## trigonal Cd1 Hg2 Te3 (No. 156)
Stillinger-Weber (force field) results
shear modulus (Hill average): 16.15 GPa
Young's modulus (Hill average): 42.98 GPa
elastic constant C11: 66.05 GPa
elastic constant C12: 31.72 GPa
elastic constant C13: 29.41 GPa
elastic constant C33: 68.19 GPa

## CuPt-ordered InGaAs2 (No. 160)
PET-OMat-S (machine-learned potential) results
shear modulus (Hill average): 28.21 GPa
Young's modulus (Hill average): 71.54 GPa
energy relative to the P3m1 structure: -3.52 meV/atom
Poisson's ratio (Hill average): 0.268
Vickers hardness (empirical estimate): 4.260 GPa
longitudinal speed of sound in a polycrystal: 4.143 km/s

## trigonal Mo3 N4 W1 (No. 164)
PET-OMat-S (machine-learned potential) results
shear modulus (Hill average): 201.4 GPa
Young's modulus (Hill average): 509.0 GPa
elastic constant C11: 592.7 GPa
elastic constant C12: 240.3 GPa
elastic constant C13: 212.1 GPa
elastic constant C33: 725.6 GPa

## LiAlI4 (I41md)
PET-OMat-S+D3(BJ) (machine-learned potential) results
shear modulus (Hill average): 4.78 GPa
Young's modulus (Hill average): 12.58 GPa
highest zone-centre vibration of the computed cell: 396.0 cm⁻¹
energy relative to the P-4m2 order: -150.6 meV/atom

## In4P2AsSb (R3m)
PBE results
shear modulus (Hill average): 24.32 GPa
Young's modulus (Hill average): 62.56 GPa
elastic constant C11: 84.65 GPa
elastic constant C12: 33.27 GPa
elastic constant C13: 26.88 GPa
elastic constant C33: 95.37 GPa

## rhombohedral Cd1 S1 Se4 Zn4 (No. 160)
PET-OMAD-S (machine-learned potential) results
shear modulus (Hill average): 25.21 GPa
Young's modulus (Hill average): 66.55 GPa
elastic constant C11: 98.85 GPa
elastic constant C12: 43.30 GPa
elastic constant C13: 38.49 GPa
elastic constant C33: 115.8 GPa

## cubic Bi1 Hf2 Na1 O6 (No. 225)
SevenNet-l3i5 (machine-learned potential) results
shear modulus (Hill average): 74.66 GPa
Young's modulus (Hill average): 195.2 GPa
elastic constant C11: 335.6 GPa
elastic constant C12: 85.83 GPa
elastic constant C44: 52.21 GPa
Poisson's ratio (Hill average): 0.307

## rhombohedral Al1 Ga1 In2 O6 (No. 146)
MACE-MPA-0+D3(BJ) (machine-learned potential) results
shear modulus (Hill average): 84.46 GPa
Young's modulus (Hill average): 218.1 GPa
elastic constant C11: 333.7 GPa
elastic constant C12: 153.6 GPa
elastic constant C13: 98.07 GPa
elastic constant C33: 238.8 GPa

## Pb (Fd-3m), at 1.5 GPa
PET-OMAD-S (machine-learned potential) results
shear modulus (Hill average): 7.06 GPa
Young's modulus (Hill average): 19.90 GPa
elastic constant C11: 41.50 GPa
elastic constant C12: 33.58 GPa
elastic constant C44: 10.40 GPa
Poisson's ratio (Hill average): 0.408
expt.: Pb (Fm-3m) at ambient pressure: Poisson's ratio = 0.446 (polycrystal, 291 K, cast); Pb (fcc, Fm-3m) at ambient pressure: shear modulus = 5.59 GPa, Young's modulus = 16 GPa (298 K)

## BaAl2HfO6 (R3)
PET-OMat-S (machine-learned potential) results
shear modulus (Hill average): 84.22 GPa
Young's modulus (Hill average): 210.7 GPa
elastic constant C11: 321.8 GPa
elastic constant C12: 101.7 GPa
elastic constant C13: 46.79 GPa
elastic constant C33: 255.3 GPa

## rhombohedral Cd1 O2 Sr1 (No. 166), at the lattice parameters of SrCaO2
SevenNet-l3i5 (machine-learned potential) results
shear modulus (Hill average): 26.32 GPa
Young's modulus (Hill average): 71.52 GPa
elastic constant C11: 135.9 GPa
elastic constant C12: 71.40 GPa
elastic constant C13: 47.74 GPa
elastic constant C33: 153.8 GPa

## orthorhombic Ba2 O9 Sr1 Ti3 (No. 65)
rigid-ion Morse (force field) results
shear modulus (Hill average): 89.33 GPa
Young's modulus (Hill average): 226.9 GPa
Poisson's ratio (Hill average): 0.270
longitudinal speed of sound in a polycrystal: 7.040 km/s
transverse speed of sound in a polycrystal: 3.951 km/s
elastic Debye temperature: 563.0 K